| Compound | Space group | Method | Bulk modulus [GPa] |
|---|---|---|---|
| rhombohedral HgMg4S3Se2 | R3m | MACE-MPA-0 (machine-learned potential) | 50 |
| rhombohedral Sn2PbSi | R3m | PET-OMat-S (machine-learned potential) | 37 |